Sn$_{2}$GeSi (Cm) was studied in GFN1-xTB (tight binding), where its enthalpy of mixing ΔH$_{mix}$ from the R3m end members Ge$_{3}$Si and Sn$_{3}$Si equals -110.8 meV atom⁻¹.